Calculated properties

- ThB2P2O10 (P2/c, No. 13), NM calculation: r²SCAN ρ_calc 3.80 g/cm3, cohesive energy per atom 6.37 eV per atom